Computed values

Crystal & Space group & Case & Theory & Substitution energy [eV] \\
\hline
YSc2N3 & P-3m1 & aluminum-on-scandium substitution (Al_Sc), substituted fraction x = 1/8 & DFT (PBEsol) & 2.51 \\